Calculated properties

Task: estimate the r2SCAN meta-GGA result for a missing cadmium atom in cubic CdTe (net spin 1 μB at charge -1 and 0 μB at charge -2) (remark: one charge is never the lowest (negative U); from an extrapolated curve; such barriers missed their lab check, and real ones can be far lower).
Answer: classical capture barrier from the configuration-coordinate curves (hole capture at charge -2) 0.32 eV

Task: estimate the HISS result for an interstitial nitrogen atom adjacent to a titanium-on-hafnium substitution in monoclinic HfO$_{2}$ (net spin 0 μB at charge +1 and 1 μB at charge 0, in a metastable form at charge 0) (remark: one charge is never the lowest (negative U); such barriers missed their lab check, and real ones can be far lower).
Answer: classical capture barrier from the configuration-coordinate curves (electron capture at charge +1) 0.74 eV and Marcus capture barrier (electron capture at charge +1) 0.74 eV

Q: What does HISS give for interstitial Ni in alpha-Al2O3 in R-3c (net spin 0 μB at charge 0 and 1 μB at charge -1) (remark: one charge is never the lowest (negative U); from an extrapolated curve; such barriers missed their lab check, and real ones can be far lower)?
A: The classical capture barrier from the configuration-coordinate curves (electron capture at charge 0) is 0.30 eV and the Marcus capture barrier (electron capture at charge 0) is 0.26 eV.

Q: What does r2SCAN meta-GGA give for a nitrogen-on-oxygen substitution in ordered Hf$_{0.5}$Zr$_{0.5}$O$_{2}$ in Pc, No. 7 (on the O site with 2 Hf + 2 Zr neighbours at a mean 2.19 Å, net spin 0 μB at charge +7 and 1 μB at charge +6, in a metastable form at charge +6) (remark: it has rearranged away from the named sites; one charge is never the lowest (negative U); an unsure charge correction; a lower structure may be missing; from an extrapolated curve; such barriers missed their lab check, and real ones can be far lower)?
A: The classical capture barrier from the configuration-coordinate curves (electron capture at charge +7) is 0.17 eV and the Marcus capture barrier (electron capture at charge +7) is 0.08 eV.

Task: estimate the HISS result for an interstitial hydrogen atom adjacent to a nitrogen-on-oxygen substitution in zincite (ZnO) (net spin 1 μB at charge +1 and 0 μB at charge 0, in a metastable form at charge +1) (remark: the carrier changes its orbital on the way; one vibration describes it poorly; such barriers missed their lab check, and real ones can be far lower).
Answer: classical capture barrier from the configuration-coordinate curves (electron capture at charge +1) 0.82 eV, Marcus capture barrier (electron capture at charge +1) 0.37 eV and Marcus capture barrier (hole capture at charge 0) 0.04 eV

Task: estimate the DD-r2SCAN result for a titanium-on-silicon substitution adjacent to a magnesium-on-silicon substitution in beta-Si$_{3}$N$_{4}$ in P6$_{3}$/m, No. 176 (net spin 1 μB at charge -1 and 0 μB at charge -2) (remark: from an extrapolated curve; such barriers missed their lab check, and real ones can be far lower).
Answer: classical capture barrier from the configuration-coordinate curves (hole capture at charge -2) 0.38 eV

Task: estimate the HISS result for an interstitial fluorine atom adjacent to a hafnium-on-indium substitution in monoclinic InGaZnO$_{4}$ in P2/m, No. 10 (with its cations ordered, on the In site with 6 O neighbours at a mean 2.19 Å, net spin 0 μB at charge +2 and 1 μB at charge +1) (remark: the same atoms are lower as another defect; a lower electronic state was found; from an extrapolated curve; such barriers missed their lab check, and real ones can be far lower).
Answer: classical capture barrier from the configuration-coordinate curves (electron capture at charge +2) 0.08 eV, Marcus capture barrier (electron capture at charge +2) 0.00 eV and Marcus capture barrier (hole capture at charge +1) 0.54 eV

Task: estimate the HSE06 hybrid DFT result for a silver-on-aluminum substitution in wurtzite AlN (net spin 2 μB at charge 0 and 1 μB at charge -1) (remark: from an extrapolated curve; such barriers missed their lab check, and real ones can be far lower).
Answer: classical capture barrier from the configuration-coordinate curves (hole capture at charge -1) 0.80 eV

Task: estimate the DD-r2SCAN result for a substitutional platinum atom adjacent to a substitutional indium atom in c-Si (net spin 0 μB at charge +1 and 1 μB at charge 0) (remark: the carrier changes its orbital on the way; from an extrapolated curve; such barriers missed their lab check, and real ones can be far lower).
Answer: classical capture barrier from the configuration-coordinate curves (electron capture at charge +1) 0.84 eV

Q: What does HSE06 hybrid DFT give for Al on Ti's site in anatase TiO2 in I41/amd (net spin 1 μB at charge 0 and 0 μB at charge -1) (remark: the same atoms are lower as another defect; the host also self-traps holes; from an extrapolated curve; such barriers missed their lab check, and real ones can be far lower)?
A: The classical capture barrier from the configuration-coordinate curves (hole capture at charge -1) is 0.04 eV and the Marcus capture barrier (hole capture at charge -1) is 0.06 eV.

Q: What does HISS give for a silver-on-tin substitution in rutile SnO$_{2}$ (net spin 0 μB at charge +1 and 1 μB at charge 0) (remark: a lower electronic state was found; from an extrapolated curve; such barriers missed their lab check, and real ones can be far lower)?
A: The classical capture barrier from the configuration-coordinate curves (electron capture at charge +1) is 1.10 eV.

Q: What does HISS give for an interstitial hydrogen atom adjacent to a silicon-on-carbon antisite in 4H-SiC (on the quasi-cubic site of C, net spin 1 μB at charge 0 and 0 μB at charge -1, in a metastable form at charge 0) (remark: one charge is never the lowest (negative U); such barriers missed their lab check, and real ones can be far lower)?
A: The classical capture barrier from the configuration-coordinate curves (electron capture at charge 0) is 1.32 eV, the Marcus capture barrier (electron capture at charge 0) is 1.55 eV and the Marcus capture barrier (hole capture at charge -1) is 1.16 eV.

Task: estimate the HSE06 hybrid DFT result for a scandium-on-aluminum substitution in rhombohedral LaAlO$_{3}$ in R$\bar{3}$c, No. 167 (net spin 1 μB at charge +1 and 0 μB at charge 0) (remark: from an extrapolated curve; such barriers missed their lab check, and real ones can be far lower).
Answer: classical capture barrier from the configuration-coordinate curves (hole capture at charge 0) 0.16 eV and Marcus capture barrier (hole capture at charge 0) 0.19 eV

Task: estimate the r2SCAN meta-GGA result for a missing oxygen atom adjacent to a fluorine-on-oxygen substitution in α-quartz SiO$_{2}$ in P3$_{2}$21, No. 154 (net spin 1 μB at charge +2 and 0 μB at charge +1, in a metastable form at charge +2) (remark: one charge is never the lowest (negative U); the pair isn't bound at some charges; one charge would lose its carrier to a band; such barriers missed their lab check, and real ones can be far lower).
Answer: classical capture barrier from the configuration-coordinate curves (hole capture at charge +1) 0.98 eV

Q: What does HSE06 hybrid DFT give for a manganese-on-boron substitution in c-BAs (net spin 4 μB at charge 0 and 5 μB at charge -1) (remark: from an extrapolated curve; such barriers missed their lab check, and real ones can be far lower)?
A: The classical capture barrier from the configuration-coordinate curves (hole capture at charge -1) is 0.51 eV.

Task: estimate the HSE06 hybrid DFT result for a gallium-on-arsenic antisite in zinc-blende GaAs in F$\bar{4}$3m, No. 216 (net spin 1 μB at charge -1 and 0 μB at charge -2) (remark: from an extrapolated curve; such barriers missed their lab check, and real ones can be far lower).
Answer: classical capture barrier from the configuration-coordinate curves (hole capture at charge -2) 0.59 eV

Q: What does HSE06 hybrid DFT give for S on N's site next to interstitial H in wurtzite GaN in P63mc (net spin 0 μB at charge +2 and 1 μB at charge +1) (remark: one charge is never the lowest (negative U); the pair isn't bound at some charges; from an extrapolated curve; such barriers missed their lab check, and real ones can be far lower)?
A: The classical capture barrier from the configuration-coordinate curves (electron capture at charge +2) is 0.11 eV, the Marcus capture barrier (electron capture at charge +2) is 0.11 eV and the Marcus capture barrier (hole capture at charge +1) is 1.20 eV.

Q: What does HSE06 hybrid DFT give for an iridium-on-zirconium substitution in monoclinic ZrO$_{2}$ in P2$_{1}$/c, No. 14 (net spin 1 μB at charge -4 and 0 μB at charge -5) (remark: it has rearranged away from the named sites; one charge is never the lowest (negative U); such barriers missed their lab check, and real ones can be far lower)?
A: The classical capture barrier from the configuration-coordinate curves (electron capture at charge -4) is 0.00 eV and the Marcus capture barrier (electron capture at charge -4) is 0.00 eV.

Q: What does r2SCAN meta-GGA give for a substitutional phosphorus atom adjacent to a substitutional carbon atom in Ge-I (net spin 0 μB at charge +1 and 1 μB at charge 0) (remark: a lower electronic state was found; the pair isn't bound at some charges; one vibration describes it poorly; from an extrapolated curve; such barriers missed their lab check, and real ones can be far lower)?
A: The classical capture barrier from the configuration-coordinate curves (electron capture at charge +1) is 0.08 eV, the Marcus capture barrier (electron capture at charge +1) is 0.03 eV and the Marcus capture barrier (hole capture at charge 0) is 0.05 eV.

Task: estimate the DD-r2SCAN result for a missing oxygen atom adjacent to a tin-on-gallium substitution in monoclinic Ga$_{2}$O$_{3}$ (on the Ga site with 6 O neighbours at a mean 2.00 Å and the O site with 4 Ga neighbours at a mean 2.01 Å, net spin 1 μB at charge +2 and 0 μB at charge +1, in a metastable form at charge +2 and +1) (remark: one charge is never the lowest (negative U); the pair isn't bound at some charges; from an extrapolated curve; such barriers missed their lab check, and real ones can be far lower).
Answer: classical capture barrier from the configuration-coordinate curves (electron capture at charge +2) 0.34 eV

Q: What does HISS give for a copper-on-lanthanum substitution in hexagonal La$_{2}$O$_{3}$ in P$\bar{3}$m1, No. 164 (net spin 1 μB at charge +1 and 0 μB at charge 0) (remark: it has rearranged away from the named sites; the same atoms are lower as another defect; such barriers missed their lab check, and real ones can be far lower)?
A: The classical capture barrier from the configuration-coordinate curves (electron capture at charge +1) is 2.46 eV.

Q: What does HISS give for Ge on Y's site in cubic Y2O3 in Ia-3 (on the Y site with 6 O neighbours at a mean 2.28 Å, net spin 0 μB at charge -1 and 1 μB at charge -2, in a metastable form at charge -1) (remark: one vibration describes it poorly; such barriers missed their lab check, and real ones can be far lower)?
A: The classical capture barrier from the configuration-coordinate curves (electron capture at charge -1) is 0.14 eV.